DFT results

r2SCAN ΔSCF on r2SCAN+rVV10 geometries predicts that a C atom (bonded to H and 2 C; one of 4 alike) of intact adsorbed MgCp2 on clean (110)-oriented NiAl surface (adsorption density 1.08 nm⁻²) (remark: its lab check passed, but had no case like this; partly dissociated, with a bond stretched by over 18%) has a C 1s BE (vs. EF, one-point calibration to experiment) of 283.89 eV.
r2SCAN-D4//ωB97X-D3(BJ) gives the gas-phase dissociative electron attachment e⁻ + GeOF → GeO + F⁻ (remark: not checked against measurements) an Eth (thermochemical, 0 K) of -0.44 eV.
rev-vdW-DF2 gives a single Ta atom adsorbed on a suspended 2H-WSe2 monolayer a stable charge state at midgap Fermi level of 0.00 e.
r2SCAN on r2SCAN+rVV10 geometries predicts that a Si atom (bonded to 3 Cl and Si) of intact adsorbed Si2Cl6 on adsorbate-free Si(100) with buckled Si-Si dimers in a p(2×2) arrangement (adsorption density 0.85 nm⁻²) (remark: at best metastable, as a reacted form is lower) has a ground-state q_Bader(Si) of 1.64 e.